Crystal & Case & Method & Remark & log10 of the triplet-channel high-pressure limiting rate coefficient in cm³ molecule⁻¹ s⁻¹ at 100 °C & log10 of the triplet-channel high-pressure limiting rate coefficient in cm³ molecule⁻¹ s⁻¹ at 200 °C & log10 of the triplet-channel high-pressure limiting rate coefficient in cm³ molecule⁻¹ s⁻¹ at 300 °C & log10 of the triplet-channel high-pressure limiting rate coefficient in cm³ molecule⁻¹ s⁻¹ at 400 °C \\
\hline
gas-phase ligand exchange Ni(Me-amd)2 + AlH3 → NiH(Me-amd) + AlH2(Me-amd) & Me-amd: N,N'-dimethylacetamidinate & transition-state theory with Eckart tunneling on r²SCAN-D4//ωB97X-D3(BJ) & not checked against measurements; in ωB97M-V at 300 °C it's limited by collisions, so only an upper bound; needs a change of spin, so may be far slower; overstated, as the saddle lies below the reactants; the pair may be trapped as a complex & -9.4 & -9.3 & -9.3 & -9.2 \\